r²SCAN+U+rVV10 run on triclinic NaNi₂AlO₆ (space group P1, no. 1) finished: net magnetic moment = 0.0 μB/atom